Relaxed structures from a DFT study of the aqueous cleavage of the W-O bond of WO2(OH)-OWO2OH (a cluster model of WO3) by two HF; 3 further explicit waters, its parts already together

They can include metastable forms and fragments. Learned potentials proposed many of the starting structures.

An intermediate (2 F, 10 H, 10 O and 2 W atoms, singlet), relaxed in B3LYP-D4 in a continuum of water:
24
pbc="F F F"
O 1.978 -1.492 0.524
W 1.825 0.246 0.394
O 3.12 0.72 -0.647
O 2.622 0.85 2.042
O 0.365 0.196 -0.882
W -1.01 -0.562 -1.9
O -0.227 -0.78 -3.427
O -1.977 0.899 -2.119
O -0.032 -2.493 -1.109
F -2.405 -1.865 -2.19
F -1.595 2.749 -0.545
O -0.044 -0.086 1.916
O -1.944 -0.848 0.166
O 0.875 2.298 0.552
H 2.151 0.736 2.882
H 0.74 -2.316 -0.517
H -0.328 0.712 2.395
H 0.287 -3.094 -1.802
H 0.137 -0.754 2.6
H -0.024 2.45 0.178
H -2.315 -1.721 0.367
H -1.323 -0.622 0.905
H 0.92 2.76 1.405
H -1.795 2.015 -1.189

An intermediate (2 F, 10 H, 10 O and 2 W atoms, singlet), relaxed in B3LYP-D4 in a continuum of water:
24
pbc="F F F"
O -0.098 -2.545 0.631
W -1.33 -1.356 0.304
O -2.415 -2.119 -0.801
O -2.368 -1.443 1.912
O -0.222 -0.384 -1.101
W 1.898 0.213 -1.536
O 3.587 0.569 -1.503
O 1.307 1.142 -2.868
O 1.408 1.458 -0.037
F 1.931 -1.505 -2.393
F -0.678 2.721 -0.28
O -2.413 0.643 0.037
O -0.127 0.048 1.694
O 2.272 -1.247 0.201
H -3.329 -1.315 1.864
H 2.146 1.96 0.347
H -0.763 0.001 -1.81
H 1.511 -1.833 0.435
H -1.837 1.438 -0.057
H -3.071 0.857 0.719
H -0.679 0.665 2.199
H 0.532 0.601 1.206
H 0.201 2.248 -0.193
H 2.536 -0.815 1.03

The products' complex (2 F, 10 H, 10 O and 2 W atoms, singlet), relaxed in B3LYP-D4 in a continuum of water:
24
pbc="F F F"
O 0.235 1.152 -2.136
W -1.469 1.921 -1.663
O -1.22 3.513 -2.284
O -3.129 1.578 -2.537
O -1.601 2.122 0.065
W 1.078 -0.835 1.742
O 1.607 -2.495 1.566
O 0.811 -0.67 3.434
O -0.769 -0.974 1.171
F 2.815 0 1.657
F 2.209 -4.705 2.491
O 1.317 -0.718 -0.525
O -1.777 -0.318 -1.214
O 0.64 1.355 1.414
H -3.595 0.761 -2.289
H -1.438 -0.624 1.782
H 1.972 -3.825 2.127
H 0.882 1.746 -2.552
H 2.184 -0.95 -0.894
H 0.943 0.008 -1.09
H -1.359 -0.617 -0.359
H -1.495 -0.947 -1.898
H -0.195 1.624 0.953
H 1.354 1.896 1.039

The products' complex (2 F, 10 H, 10 O and 2 W atoms, singlet), relaxed in B3LYP-D4 in a continuum of water:
24
pbc="F F F"
O 1.898 0.094 1.421
W 0.123 -0.344 2.03
O 0.618 -1.258 3.416
O -0.354 -1.569 0.853
O 0.487 1.598 3.294
W 0.387 -0.873 -2.83
O 1.717 -0.959 -3.898
O 0.672 0.844 -1.993
O 1.082 -1.758 -1.355
F -0.864 0.063 -3.966
F -0.552 -2.425 -3.477
O -1.663 0.195 2.518
O -0.289 1.335 0.487
O -1.564 -0.823 -1.515
H -2.281 -1.407 -1.809
H 0.616 -1.818 -0.47
H 0.2 2.419 2.859
H 1.425 1.737 3.512
H -1.377 -1.065 -0.578
H -1.791 0.828 3.242
H -1.237 1.52 0.396
H 0.053 1.171 -0.432
H 2.056 0.841 0.823
H 0.637 1.655 -2.527

The reactants' complex (2 F, 10 H, 10 O and 2 W atoms, singlet), relaxed in B3LYP-D4 in a continuum of water:
24
pbc="F F F"
O -0.292 2.843 -1.573
W 0.935 1.374 -1.649
O 1.904 1.423 -3.084
O 2.015 1.874 -0.374
O 0.645 -0.401 -1.048
W 0.089 -1.449 0.465
O -0.201 -1.733 2.387
O 1.018 -2.879 0.229
O -1.514 -1.869 -0.134
F -2.866 -0.501 -1.633
F 1.387 -2.911 3.874
O -0.808 0.66 -2.989
O -0.944 0.573 1.122
O 1.816 -0.285 1.34
H 0.758 -2.439 3.282
H -0.733 -1.069 2.857
H -1.529 0.946 0.441
H -2.358 -1.079 -0.994
H -1.164 1.331 -3.595
H -1.585 0.275 -2.52
H 1.795 -0.125 2.298
H -0.34 1.293 1.37
H -0.057 3.574 -0.977
H 2.027 0.575 0.904

The reactants' complex (2 F, 10 H, 10 O and 2 W atoms, singlet), relaxed in B3LYP-D4 in a continuum of water:
24
pbc="F F F"
O 0.393 2.215 0.584
W -1.046 1.207 0.756
O -0.754 0.661 2.568
O -2.36 2.318 0.619
O -0.832 0.185 -0.799
W 0.378 -0.974 -1.799
O -0.085 -0.566 -3.408
O -0.5 -2.469 -1.461
O 2.117 -1.669 -2.222
F 1.019 4.616 0.544
F -1.791 -2.95 0.532
O -2.614 -0.429 1.053
O 1.284 -1.314 0.375
O 1.634 0.88 -1.514
H 0.769 3.671 0.562
H -0.006 1.077 3.03
H -1.241 -2.801 -0.299
H 2.671 -1.993 -1.493
H -3.085 -0.415 1.903
H -2.318 -1.361 0.914
H 2.595 0.748 -1.471
H 0.62 -1.557 1.042
H 1.763 -0.557 0.752
H 1.389 1.478 -0.768
